First-principles data

K4InBr4Cl (I4/m) | vdW-DF2 (remark: doubtful: it includes the strain energy of another functional's geometry) | enthalpy of mixing ΔH_mix from the I4/m end members K₄InBr₅ and K₄InCl₅ 4.008 meV/atom